With DFT-HSE06, we obtain for Zr2EuLaO7 in Imma a calculated band gap of 2.99 eV.

With DFT-r2SCAN, we obtain for GaNi6V3 in P21/m a volume of 11.4 Å³/atom.